Calculated properties

PBEsol at r²SCAN's lattice predicts that the Se–N complex (Se_{Si}–N_{Si}) in Si-I (charge 0, C3v symmetry, local vibrational mode: the only one, 2-fold degenerate) has an ω_harm (64-site cell, 1 k-point) of 652 1/cm. rev-vdW-DF2 predicts that the band of the Si-N stretch of NH2 bonded to Si (mixed with the motion of the slab's own bonds; one mode per cell) at the reacting site after the step N-H* + Hf(NEtMe)4 → N-Hf(NEtMe)3* + HNEtMe on α-cristobalite SiO₂(101) surface with 4.9 NH₂/nm² (cell area 1.6 nm²) (remark: such values missed their lab check in r2SCAN+rVV10; one of several forms of this termination; the product may have lower forms) has a harmonic frequency of 900 1/cm.